Simulation summary

Crystal & Space group & Method & Result \\
\hline
uranyl selenite (UO$_{2}$(SeO$_{3}$)) & P2$_{1}$/m & r2SCAN+rVV10 & occupation n_2p per O atom 4.6; VBM-referenced center of mass of the occupied O 2p partial DOS -2.49 eV \\
PtAgZn4 & C2/m & r²SCAN & imaginary part of the dielectric constant due to interband transitions at 0.5 eV 84; imaginary part of the dielectric constant due to interband transitions at 0.75 eV 49; imaginary part of the dielectric constant due to interband transitions at 1 eV 37; imaginary part of the dielectric constant due to interband transitions at 1.25 eV 22; imaginary part of the dielectric constant due to interband transitions at 1.5 eV 16; imaginary part of the dielectric constant due to interband transitions at 2 eV 15 \\
La8CoRu2 & C2/m & r²SCAN & R(450 nm) 54 %; R(550 nm) 56 %; R(633 nm) 60 %; R(650 nm) 60 % \\
ScRhAl & Pnma & r²SCAN & imaginary part of the dielectric constant due to interband transitions at 0.5 eV 68; imaginary part of the dielectric constant due to interband transitions at 0.75 eV 49; imaginary part of the dielectric constant due to interband transitions at 1 eV 41; imaginary part of the dielectric constant due to interband transitions at 1.25 eV 32; imaginary part of the dielectric constant due to interband transitions at 1.5 eV 23; imaginary part of the dielectric constant due to interband transitions at 2 eV 18 \\